Compound & Space group & Theory & Crystal density [g/cm3] & Energy relative to competing phases [meV atom⁻¹] & Cohesion energy [eV per atom] \\
\hline
LiTl2CuS2 & P-4m2 & DFT-r2SCAN & 6.96 & 14 & 3.24 \\